Simulation summary

According to the RPA on a reaction (on r²SCAN's orbitals), NiIr (R-3m, rhombohedral) has an energy given off on taking up solid S by the RPA of 0.83 eV per S atom.